Relaxed structures from a DFT study of SiCl2CH3 adsorbed on Mo/Si-terminated tetragonal MoSi2(110)

They can include metastable forms and reference structures, such as a clean host or a free molecule. Learned potentials proposed many of the starting structures, and made any amorphous part.

A slab (CCl2H3Mo28Si57), relaxed in rev-vdW-DF2 with the first 42 atoms held:
91
Lattice="12.0174 0 0 -6.0044 10.4182 0 0 0 25" pbc="T T F"
Si 10.746 0.245 6
Mo 8.155 0.744 6
Si 5.564 1.243 6
Si 3.021 1.733 6
Mo 0.43 2.232 6
Si 9.857 2.732 6
Si 7.314 3.222 6
Mo 4.723 3.721 6
Si 2.132 4.22 6
Si -0.411 4.71 6
Mo -3.002 5.209 6
Si 6.424 5.708 6
Si 3.881 6.198 6
Mo 1.29 6.697 6
Si -1.301 7.197 6
Si -3.844 7.686 6
Mo 5.583 8.186 6
Si 2.992 8.685 6
Si 0.449 9.175 6
Mo -2.142 9.674 6
Si -4.733 10.173 6
Mo 0 0 8.274
Si 9.426 0.499 8.274
Si 6.884 0.989 8.274
Mo 4.293 1.488 8.274
Si 1.702 1.988 8.274
Si -0.841 2.477 8.274
Mo 8.585 2.977 8.274
Si 5.994 3.476 8.274
Si 3.451 3.966 8.274
Mo 0.86 4.465 8.274
Si -1.731 4.964 8.274
Si 7.744 5.454 8.274
Mo 5.153 5.953 8.274
Si 2.562 6.452 8.274
Si 0.019 6.942 8.274
Mo -2.572 7.441 8.274
Si 6.854 7.941 8.274
Si 4.312 8.431 8.274
Mo 1.721 8.93 8.274
Si -0.871 9.429 8.274
Si -3.413 9.919 8.274
Mo 8.154 0.747 10.524
Mo 0.417 2.233 10.512
Mo 4.719 3.695 10.548
Mo -3 5.225 10.531
Mo 1.294 6.703 10.514
Mo 5.585 8.2 10.539
Si 0.472 9.174 10.538
Mo -2.132 9.671 10.494
Si -4.769 10.188 10.517
Si 10.73 0.254 10.586
Si 5.572 1.237 10.571
Si 3.017 1.73 10.561
Si 9.854 2.738 10.573
Si 7.311 3.223 10.583
Si 2.134 4.224 10.572
Si -0.413 4.717 10.566
Si 6.421 5.698 10.577
Si 3.885 6.194 10.575
Si -1.294 7.194 10.578
Si -3.845 7.674 10.574
Si 3.004 8.684 10.574
Si -3.476 9.876 12.591
Mo 8.584 2.98 12.726
Mo 0.856 4.476 12.717
Mo 5.149 5.936 12.728
Mo 1.738 8.944 12.714
Si -0.79 9.437 12.724
Mo 0.056 0.022 12.771
Si 9.404 0.51 12.846
Mo 4.204 1.37 12.805
Si 1.691 2.059 12.772
Si -0.819 2.495 12.838
Si -1.754 4.952 12.842
Si 7.782 5.448 12.846
Si 2.543 6.469 12.834
Si 0.062 6.952 12.823
Mo -2.552 7.494 12.773
Si 6.808 7.897 12.835
Si 6.911 0.99 12.874
Si 5.94 3.445 12.889
Si 3.477 3.954 12.875
Si 4.367 8.429 12.873
Si 3.442 0.388 14.995
Cl -2.359 8.477 15.237
Cl 1.12 0.219 15.262
C 3.838 0.81 16.784
H 4.923 0.698 16.935
H 3.572 1.863 16.959
H 3.303 0.173 17.501

A slab (CCl2H3Mo28Si57), relaxed in rev-vdW-DF2 with the first 42 atoms held:
91
Lattice="12.0174 0 0 -6.0044 10.4182 0 0 0 25" pbc="T T F"
Si 10.746 0.245 6
Mo 8.155 0.744 6
Si 5.564 1.243 6
Si 3.021 1.733 6
Mo 0.43 2.232 6
Si 9.857 2.732 6
Si 7.314 3.222 6
Mo 4.723 3.721 6
Si 2.132 4.22 6
Si -0.411 4.71 6
Mo -3.002 5.209 6
Si 6.424 5.708 6
Si 3.881 6.198 6
Mo 1.29 6.697 6
Si -1.301 7.197 6
Si -3.844 7.686 6
Mo 5.583 8.186 6
Si 2.992 8.685 6
Si 0.449 9.175 6
Mo -2.142 9.674 6
Si -4.733 10.173 6
Mo 0 0 8.274
Si 9.426 0.499 8.274
Si 6.884 0.989 8.274
Mo 4.293 1.488 8.274
Si 1.702 1.988 8.274
Si -0.841 2.477 8.274
Mo 8.585 2.977 8.274
Si 5.994 3.476 8.274
Si 3.451 3.966 8.274
Mo 0.86 4.465 8.274
Si -1.731 4.964 8.274
Si 7.744 5.454 8.274
Mo 5.153 5.953 8.274
Si 2.562 6.452 8.274
Si 0.019 6.942 8.274
Mo -2.572 7.441 8.274
Si 6.854 7.941 8.274
Si 4.312 8.431 8.274
Mo 1.721 8.93 8.274
Si -0.871 9.429 8.274
Si -3.413 9.919 8.274
Mo 8.152 0.724 10.545
Mo 0.433 2.251 10.532
Mo 4.725 3.723 10.52
Mo -3.002 5.208 10.523
Si 3.906 6.196 10.528
Mo 1.29 6.695 10.507
Si -1.323 7.203 10.531
Mo 5.589 8.188 10.512
Mo -2.147 9.679 10.513
Si 10.745 0.249 10.579
Si 5.566 1.242 10.582
Si 3.021 1.738 10.572
Si 9.854 2.727 10.576
Si 7.315 3.213 10.578
Si 2.134 4.22 10.582
Si -0.413 4.709 10.585
Si 6.436 5.706 10.569
Si -3.852 7.692 10.568
Si 3.001 8.68 10.568
Si 0.436 9.173 10.568
Si -4.735 10.183 10.568
Mo 0.004 0.013 12.724
Mo 4.29 1.494 12.728
Mo 8.583 2.961 12.732
Mo 5.164 5.969 12.71
Si 2.641 6.45 12.69
Si -0.051 6.976 12.701
Mo -2.577 7.456 12.709
Si 1.678 2.005 12.839
Si -0.812 2.483 12.835
Si 5.969 3.483 12.841
Si 3.493 3.962 12.832
Mo 0.871 4.528 12.783
Si -1.775 4.964 12.837
Si 7.783 5.448 12.844
Si 6.824 7.956 12.832
Si 4.356 8.442 12.836
Mo 1.706 8.829 12.772
Si -0.909 9.445 12.845
Si -3.399 9.923 12.828
Si 9.379 0.473 12.882
Si 6.918 0.954 12.88
Si 1.619 7.884 15.1
Cl 1.017 5.535 15.213
Cl 3.459 7.647 16.136
H -0.621 8.341 16.061
C 0.41 8.397 16.444
H 0.621 9.444 16.714
H 0.5 7.771 17.342

A slab (CCl2H3Mo28Si57), relaxed in rev-vdW-DF2 with the first 42 atoms held:
91
Lattice="12.0174 0 0 -6.0044 10.4182 0 0 0 25" pbc="T T F"
Si 10.746 0.245 6
Mo 8.155 0.744 6
Si 5.564 1.243 6
Si 3.021 1.733 6
Mo 0.43 2.232 6
Si 9.857 2.732 6
Si 7.314 3.222 6
Mo 4.723 3.721 6
Si 2.132 4.22 6
Si -0.411 4.71 6
Mo -3.002 5.209 6
Si 6.424 5.708 6
Si 3.881 6.198 6
Mo 1.29 6.697 6
Si -1.301 7.197 6
Si -3.844 7.686 6
Mo 5.583 8.186 6
Si 2.992 8.685 6
Si 0.449 9.175 6
Mo -2.142 9.674 6
Si -4.733 10.173 6
Mo 0 0 8.274
Si 9.426 0.499 8.274
Si 6.884 0.989 8.274
Mo 4.293 1.488 8.274
Si 1.702 1.988 8.274
Si -0.841 2.477 8.274
Mo 8.585 2.977 8.274
Si 5.994 3.476 8.274
Si 3.451 3.966 8.274
Mo 0.86 4.465 8.274
Si -1.731 4.964 8.274
Si 7.744 5.454 8.274
Mo 5.153 5.953 8.274
Si 2.562 6.452 8.274
Si 0.019 6.942 8.274
Mo -2.572 7.441 8.274
Si 6.854 7.941 8.274
Si 4.312 8.431 8.274
Mo 1.721 8.93 8.274
Si -0.871 9.429 8.274
Si -3.413 9.919 8.274
Mo 8.161 0.746 10.513
Mo 0.425 2.238 10.513
Mo 4.72 3.701 10.544
Mo -3 5.228 10.532
Mo 1.292 6.7 10.52
Mo 5.583 8.184 10.523
Si 0.474 9.173 10.528
Mo -2.143 9.671 10.507
Si -4.755 10.179 10.531
Si 10.738 0.251 10.568
Si 5.573 1.239 10.568
Si 3.008 1.731 10.568
Si 9.854 2.741 10.568
Si 7.313 3.226 10.579
Si 2.133 4.219 10.582
Si -0.412 4.714 10.572
Si 6.422 5.704 10.576
Si 3.883 6.19 10.578
Si -1.299 7.196 10.582
Si -3.845 7.685 10.585
Si 3.004 8.682 10.569
Mo -0.005 0.015 12.71
Mo 8.589 2.99 12.724
Mo 0.857 4.471 12.728
Mo 5.151 5.937 12.732
Mo 1.732 8.946 12.71
Si -0.791 9.427 12.69
Si -3.484 9.952 12.7
Si 9.395 0.514 12.832
Si 6.928 1 12.837
Mo 4.277 1.388 12.771
Si 1.663 2.003 12.845
Si -0.827 2.482 12.828
Si -1.755 4.981 12.839
Si 7.773 5.46 12.835
Si 2.536 6.459 12.841
Si 0.061 6.939 12.832
Mo -2.561 7.504 12.783
Si 6.81 7.941 12.837
Si 4.35 8.425 12.844
Si 5.947 3.45 12.882
Si 3.485 3.93 12.88
Si 4.185 0.443 15.1
Cl -2.411 8.511 15.214
Cl 6.023 0.217 16.141
H 1.94 0.883 16.058
C 2.97 0.952 16.44
H 3.171 2.003 16.704
H 3.067 0.331 17.341

A slab (CCl2H3Mo28Si57), relaxed in rev-vdW-DF2 with the first 42 atoms held:
91
Lattice="12.0174 0 0 -6.0044 10.4182 0 0 0 25" pbc="T T F"
Si 10.746 0.245 6
Mo 8.155 0.744 6
Si 5.564 1.243 6
Si 3.021 1.733 6
Mo 0.43 2.232 6
Si 9.857 2.732 6
Si 7.314 3.222 6
Mo 4.723 3.721 6
Si 2.132 4.22 6
Si -0.411 4.71 6
Mo -3.002 5.209 6
Si 6.424 5.708 6
Si 3.881 6.198 6
Mo 1.29 6.697 6
Si -1.301 7.197 6
Si -3.844 7.686 6
Mo 5.583 8.186 6
Si 2.992 8.685 6
Si 0.449 9.175 6
Mo -2.142 9.674 6
Si -4.733 10.173 6
Mo 0 0 8.274
Si 9.426 0.499 8.274
Si 6.884 0.989 8.274
Mo 4.293 1.488 8.274
Si 1.702 1.988 8.274
Si -0.841 2.477 8.274
Mo 8.585 2.977 8.274
Si 5.994 3.476 8.274
Si 3.451 3.966 8.274
Mo 0.86 4.465 8.274
Si -1.731 4.964 8.274
Si 7.744 5.454 8.274
Mo 5.153 5.953 8.274
Si 2.562 6.452 8.274
Si 0.019 6.942 8.274
Mo -2.572 7.441 8.274
Si 6.854 7.941 8.274
Si 4.312 8.431 8.274
Mo 1.721 8.93 8.274
Si -0.871 9.429 8.274
Si -3.413 9.919 8.274
Mo 8.156 0.734 10.531
Mo 0.434 2.249 10.532
Mo 4.734 3.723 10.523
Mo 9.011 5.211 10.532
Si 3.897 6.194 10.527
Mo 1.267 6.7 10.489
Mo 5.588 8.177 10.525
Mo -2.138 9.67 10.516
Si 10.751 0.256 10.568
Si 5.574 1.239 10.571
Si 3.025 1.723 10.569
Si 9.856 2.736 10.575
Si 7.312 3.22 10.583
Si 2.127 4.216 10.562
Si -0.419 4.711 10.579
Si 6.436 5.706 10.573
Si -1.31 7.197 10.565
Si -3.849 7.688 10.581
Si 2.989 8.692 10.562
Si 0.443 9.177 10.578
Si -4.729 10.171 10.566
Si 2.543 6.458 12.605
Mo 0.012 0.014 12.717
Mo 4.306 1.466 12.718
Mo 8.588 2.987 12.728
Mo -2.58 7.435 12.724
Si 9.416 0.535 12.832
Si 1.694 1.97 12.826
Si -0.809 2.483 12.841
Si 3.487 3.891 12.779
Mo 0.92 4.493 12.776
Mo 5.026 5.974 12.795
Si 0.01 6.944 12.807
Si 4.368 8.485 12.786
Mo 1.764 8.886 12.773
Si -0.885 9.401 12.84
Si -3.385 9.905 12.828
Si 6.923 0.995 12.852
Si 5.961 3.483 12.886
Si -1.744 4.974 12.853
Si 7.741 5.456 12.861
Si 6.809 7.943 12.883
Si 3.842 6.208 15.025
Cl 1.939 4.867 15.269
Cl 2.577 8.155 15.277
C 4.439 6.085 16.802
H 4.886 5.09 16.951
H 5.223 6.841 16.959
H 3.634 6.237 17.535

A slab (CCl2H3Mo28Si57), relaxed in rev-vdW-DF2 with the first 42 atoms held:
91
Lattice="12.0174 0 0 -6.0044 10.4182 0 0 0 25" pbc="T T F"
Si 10.746 0.245 6
Mo 8.155 0.744 6
Si 5.564 1.243 6
Si 3.021 1.733 6
Mo 0.43 2.232 6
Si 9.857 2.732 6
Si 7.314 3.222 6
Mo 4.723 3.721 6
Si 2.132 4.22 6
Si -0.411 4.71 6
Mo -3.002 5.209 6
Si 6.424 5.708 6
Si 3.881 6.198 6
Mo 1.29 6.697 6
Si -1.301 7.197 6
Si -3.844 7.686 6
Mo 5.583 8.186 6
Si 2.992 8.685 6
Si 0.449 9.175 6
Mo -2.142 9.674 6
Si -4.733 10.173 6
Mo 0 0 8.274
Si 9.426 0.499 8.274
Si 6.884 0.989 8.274
Mo 4.293 1.488 8.274
Si 1.702 1.988 8.274
Si -0.841 2.477 8.274
Mo 8.585 2.977 8.274
Si 5.994 3.476 8.274
Si 3.451 3.966 8.274
Mo 0.86 4.465 8.274
Si -1.731 4.964 8.274
Si 7.744 5.454 8.274
Mo 5.153 5.953 8.274
Si 2.562 6.452 8.274
Si 0.019 6.942 8.274
Mo -2.572 7.441 8.274
Si 6.854 7.941 8.274
Si 4.312 8.431 8.274
Mo 1.721 8.93 8.274
Si -0.871 9.429 8.274
Si -3.413 9.919 8.274
Mo 8.152 0.732 10.534
Mo 0.431 2.232 10.511
Mo 4.727 3.728 10.533
Mo -3.003 5.211 10.523
Si 3.88 6.2 10.549
Mo 1.277 6.703 10.507
Mo 5.592 8.181 10.516
Mo -2.139 9.673 10.519
Si 10.749 0.251 10.563
Si 5.569 1.244 10.578
Si 3.024 1.729 10.569
Si 9.853 2.736 10.569
Si 7.309 3.222 10.584
Si 2.131 4.214 10.561
Si -0.415 4.707 10.567
Si 6.437 5.708 10.562
Si -1.302 7.196 10.572
Si -3.844 7.688 10.576
Si 2.983 8.684 10.568
Si 0.444 9.174 10.584
Si -4.727 10.174 10.565
Mo 0.009 0.009 12.713
Mo 4.298 1.481 12.724
Mo 8.584 2.986 12.726
Mo 0.861 4.458 12.715
Si 2.53 6.395 12.728
Mo -2.573 7.441 12.724
Si 9.414 0.531 12.821
Si 1.688 1.987 12.811
Si -0.827 2.477 12.81
Si 3.468 3.933 12.834
Si -1.756 4.977 12.836
Si 7.741 5.462 12.845
Mo 5.081 6.002 12.767
Si 0.041 6.92 12.834
Si 4.363 8.477 12.762
Mo 1.771 8.889 12.787
Si -0.886 9.414 12.833
Si -3.382 9.911 12.831
Si 6.925 0.986 12.859
Si 5.946 3.509 12.889
Si 6.832 7.958 12.852
Si 4.364 6.531 15.139
Cl 2.724 8.295 15.244
Cl 3.168 5.083 16.144
H 5.951 8.138 16.164
C 5.441 7.227 16.513
H 6.206 6.474 16.765
H 4.859 7.455 17.416
